Calculated properties

At the r²SCAN level, trigonal Ga12Au7Ba2 in #147 shows a mean Bader charge (Ba) of 1.29 e, a mean Bader charge (Au) of -1.06 e and a mean Bader charge (Ga) of 0.40 e.

According to r²SCAN, MgIrSn in F-43m has a mean Bader charge (Mg) of 1.58 e, a mean Bader charge (Ir) of -2.02 e and a mean Bader charge (Sn) of 0.44 e.